wurtzite ZnO (P63mc), Ag on Zn's site next to Al on Zn's site, charge 0, C1 symmetry
functional: HSE06 at r2SCAN's lattice
average Al–O bond length over 4 bonds to the defect Al: 1.780 Å